Simulation summary

formula  space group  theory  result
AgPS  Pnma  r2SCAN+D4  mass per unit volume 4.63 g cm⁻³; E_hull (compound itself excluded from the hull) 38 meV per atom
Sr₆PbO₈  Fm3̄m  hybrid DFT (HSE06)  atomic volume 17.6 Å^3/atom